## trigonal ordered Sn0.25Si0.75C(11-20) (P3m1), d_slab = 8.1 Å
PBE results
mean distance to the nearest neighbour: 1.879 Å
distance between the film's outermost nuclei: 7.364 Å
shortest distance between two atoms: 1.756 Å